At the PBEsol ΔSCF on r²SCAN+rVV10 geometries level, a surface Co atom (bonded to 9 Co, and to S of the adsorbate; 0.1 Å above the adsorbate-free surface's top heavy atom; one of 3 alike) beside reacted COS (split into CO (on Co) and S (on Co)) on bare (0001)-oriented cobalt surface (coverage 1.19 per nm²) (remark: its lab check passed, but had no case like this; its calibration, in a metal, may not carry over; other products may be lower; about the mean of a spin-split line) shows a Co 2p3/2 core-level binding energy (CLBE, Fermi-level reference, aligned to one measured peak) of 778.25 eV.